First-principles data

chalcopyrite AgInS2 was studied in DFT-HSE06, where its enthalpy of formation equals -0.5 eV atom⁻¹.